Computed values

The S_N–F_i center in alpha-GaN (charge 0, Cs symmetry, local vibrational mode: the 5th highest of 7, in a phonon gap) was studied in r2SCAN, where its fraction of the mode's kinetic energy localized on the defect's F atom equals 0.42, its squared amplitude of the normalised mass-weighted eigenvector on one S atom at a distance of 2.35 Å from the defect F equals 0.27, its fractional contribution of a nearby gallium atom to the kinetic energy of the mode (greater of 2 such contributions) equals 0.08, its kinetic energy fraction of the mode localized on the larger contributor of the 2 Ga neighbors at 1.98 Å from the defect F equals 0.04, its lesser of the fractional contributions to the mode kinetic energy from the 2 Ga neighbours 1.98 Å away from the F of the defect equals 0.04 and its modal KE fraction (nearby Ga, lower value of 2) equals 0.03.